| formula | space group | case | functional | remark | result |
|---|---|---|---|---|---|
| Hf$_3$RhMn$_2$Al$_3$ | P$\bar{6}$2m | - | r2SCAN meta-GGA | - | second-order elastic constant C$_{13}$ 115.4 GPa; second-order elastic constant C$_{33}$ 128.9 GPa; second-order elastic constant C$_{44}$ 81.78 GPa; largest single-site spin moment (m$_{max}$) 3.132 Bohr magnetons; ν$_{VRH}$ 0.341; longitudinal sound velocity v$_l$ (polycrystalline) 4.461 km s⁻¹ |
| Mo$_3$Ni$_2$AgAl$_{15}$ | Cm | - | r2SCAN meta-GGA | - | density of states within about 0.4 eV of the Fermi energy 0.460 states/eV per atom |
| CsAgS3 | C2/c | +1% biaxial strain in the (001) plane | LAK | - | calculated minimum direct energy gap 2.156 eV |
| Heusler ZrCo2Sn | Fm-3m | - | GGA-PBEsol | doubtful | E$_f$ -0.4 eV atom⁻¹ |
| RuAg$_2$O$_5$ | I4mm | - | vdW-DF2 | - | average volume per atom 17 Å³ per atom |
| W$_2$Ru$_7$Co | P3m1 | - | PET-OMat-S (machine-learned potential) | - | second-order elastic constant C$_{44}$ 113.5 GPa; ν$_{VRH}$ 0.305; longitudinal sound velocity v$_l$ (polycrystalline) 5.636 km s⁻¹; transverse sound velocity v$_t$ of the polycrystalline aggregate 2.984 km s⁻¹; Debye temperature from elastic constants 412.0 K |
| Mo$_3$Ag$_4$Cu | P2/m | - | SevenNet-0 (machine-learned potential) | - | E$_f$ 0.4 eV atom⁻¹ |
| C$_{10}$H$_{10}$Fe | P2$_1$/c | under an applied pressure of 3 GPa | r²SCAN+D3(BJ) | - | average volume per atom 8 Å³ per atom |